Calculated properties

formula & symmetry & theory & mixing enthalpy with respect to P3m1 Zn2Hg2SeTe3 and P3m1 Zn2Hg2STe3 [meV atom⁻¹] \\
\hline
Zn4Hg4SeSTe6 & Cm & PBEsol & -0.379 \\